| compound | system | functional | remark | result |
|---|---|---|---|---|
| extra O atom at an interstitial site near the amorphous Al$_{2}$O$_{3}$/amorphous SiO$_{2}$ interface | depth of 5.5 Å in amorphous SiO$_{2}$ from interface 1, 2 Si neighbor(s) in charge state +1, 2 Si neighbor(s) in charge state -2 | r²SCAN | one site in one model; one charge is only metastable; the defect moves or rebonds away from this site; not converged with the cell's size; the same calculation in HSE06 missed its lab check | transition level above valence band of amorphous Al2O3 (+1/0) -0.43 eV |
| a-Al$_{2}$O$_{3}$/a-Si$_{3}$N$_{4}$ interface with a nearby nitrogen vacancy | d = 1.2 Å from interface 2 into a-Si$_{3}$N$_{4}$, local coordination 3 × Si | HSE | one site in one model; a metastable level; the defect moves or rebonds away from this site; this method missed its lab check | transition level above valence band of amorphous Al2O3 (0/-1) 4.29 eV; transition level below conduction band of amorphous Al2O3 (0/-1) 1.14 eV |